Task: estimate the r2SCAN+rVV10 with PBEsol's Born charges and ε∞ result for the perovskite compound SrTiO$_3$ ((001) film clamped to the lattice of CaRuO3, space group I4cm, pseudocubic axes a ≤ b, single domain at 0 K and fixed strain) (remark: this method missed its lab check; the cell is polar, so this may be a frozen ferroelectric's response; omits the quantum motion that keeps real SrTiO3 non-polar).
Answer: mean static permittivity 86.0, static permittivity normal to the film 55.0, static permittivity along a 101, static permittivity along b 101 and static permittivity along c 55.0

Task: estimate the PBEsol result for interstitial zirconium in zinc-blende Si$_{0.5}$Ge$_{0.5}$ (an ordered alloy, in the lowest form on its migration path) (remark: not checked against measurements).
Answer: isotropic principal value of the elastic dipole (positive if it expands the crystal) (charge +1, Fermi level at the valence band top) 8.7 eV

Q: What does r2SCAN+rVV10 give for one H2 molecule in a-Al$_2$O$_3$ (at one cell's bottleneck, in a ring of 6 Al and 6 O atoms, centred 1.62 Å from the nearest atom of the undisturbed glass, closest contact H to Al 1.91 Å) (remark: a learned potential made the glass)?
A: The length of the hop over the barrier is 4.7 Å, the largest net move of an atom of the glass in the hop over the barrier is 0.2 Å, the barrier of that single hop from its shallower side (at coarser settings) is 0.37 eV and the barrier of that single hop from its deeper side (at coarser settings) is 2.03 eV.

Task: estimate the LAK on r2SCAN geometries result for an O atom (bonded to 4 Zn at 1.94 to 2.01 Å) in amorphous In-Ga-Zn oxide (In:Ga:Zn = 1:1:2) (defect-free, quenched sample 3) (remark: such values missed their lab check; a learned potential made the glass; the sign means little, as η is near 1).
Answer: quadrupole coupling C_Q of ¹⁷O -1.62 MHz